a single In adatom at an A step (with a square microfacet) of Pd(111) | transition-state theory on r2SCAN+rVV10 with PBEsol's prefactor (remark: this method missed its lab check on barriers; the slab's magnetism may be an artefact) | rate per path of descending the step by a hop (25 °C): 300000 s⁻¹ | rate per path of descending the step by a hop (100 °C): 6.6e+06 s⁻¹ | rate per path of descending the step by a hop (250 °C): 2.2e+08 s⁻¹ | rate per path of descending the step by a hop (400 °C): 1.5e+09 s⁻¹
a single Mg adatom at a B step (with a triangular microfacet) of Rh(111) | transition-state theory on PBEsol (remark: the same calculation in r2SCAN+rVV10 missed its lab check on barriers) | rate per path of descending the step by a hop (25 °C): 140 s⁻¹ | rate per path of descending the step by a hop (100 °C): 17000 s⁻¹ | rate per path of descending the step by a hop (250 °C): 3.8e+06 s⁻¹ | rate per path of descending the step by a hop (400 °C): 7.7e+07 s⁻¹
single Al adatom at a close-packed step of Ir(100) | transition-state theory on r2SCAN+rVV10 (remark: this method missed its lab check on barriers) | rate per path of descending the step by a hop (25 °C): 3.5e-12 s⁻¹ | rate per path of descending the step by a hop (100 °C): 2.7e-07 s⁻¹ | rate per path of descending the step by a hop (250 °C): 0.11 s⁻¹ | rate per path of descending the step by a hop (400 °C): 130 s⁻¹
a single In adatom at an A step (with a square microfacet) of Pt(111) | transition-state theory on r2SCAN+rVV10 with PBEsol's prefactor (remark: this method missed its lab check on barriers; the slab's magnetism may be an artefact) | rate per path of descending the step by a hop (25 °C): 1e+09 s⁻¹ | rate per path of descending the step by a hop (100 °C): 4.4e+09 s⁻¹ | rate per path of descending the step by a hop (250 °C): 2.4e+10 s⁻¹ | rate per path of descending the step by a hop (400 °C): 6e+10 s⁻¹